DFT results

Rb2Au2SeTe (Amm2), (010) surface, 3.5 Å film | r2SCAN (remark: doubtful: the cells may differ in a second way, such as a distortion that only some of them made, so their differences needn't come from the stated change) | valence band maximum below the vacuum level: 4.2 eV
NaMn3O6 (C2/m), (010) slab, slab thickness = 12.6 Å | HISS | valence band maximum below the vacuum level: 5.8 eV
KCl2 (C2/m), (010) slab, slab thickness = 8.6 Å | PBEsol | valence band maximum below the vacuum level: 6.1 eV
tetragonal CsAgCl2, (100) slab, slab thickness = 12.4 Å | HSE06 | valence band maximum below the vacuum level: 6.1 eV
KNaGe2As2 (P3m1), (11-20) slab, slab thickness = 3.8 Å | LAK | valence band maximum below the vacuum level: 3.3 eV
Al2Se5 (C2/m), 2D sheet, number of layers: 1 | r²SCAN+D3(BJ) | valence band maximum below the vacuum level: 5.7 eV
BiSbSeTe2, 2D sheet | LDA (remark: doubtful) | valence band maximum below the vacuum level: 5.4 eV
MgBeSe2 (Cm), (010) slab, slab thickness = 3.8 Å | PBEsol | valence band maximum below the vacuum level: 6.2 eV
cuprous oxide (Cmcm), (110) slab, slab thickness = 13.1 Å | HSE06 | valence band maximum below the vacuum level: 6.2 eV [measured: Cu2O (Pn-3m): ionisation energy = 5.15 eV (photoemission threshold)]
HgZn3STe3 (Amm2), (010) surface, 21.2 Å film | r2SCAN | valence band maximum below the vacuum level: 5.4 eV
LaBiO2Se (P21/m), (010) slab, slab thickness = 8.1 Å | TASK | valence band maximum below the vacuum level: 4.3 eV
B3NPAs (Cm), (010) surface, 5.9 Å film | HSE06 | valence band maximum below the vacuum level: 6.1 eV
YAgS2, (001) surface slab, film thickness ~12 Å, plane indexed on the ordered lattice | r2SCAN | valence band maximum below the vacuum level: 5.6 eV
InGa3PSb3 (P1), (010) slab, slab thickness = 8.5 Å | r2SCAN | valence band maximum below the vacuum level: 4.9 eV
YScIn2N4 (P4mm), (110) slab, slab thickness = 9.4 Å | HSE06 | valence band maximum below the vacuum level: 4.2 eV
WSSe (Pm), 2D sheet, number of layers: 1 | LDA | valence band maximum below the vacuum level: 5.8 eV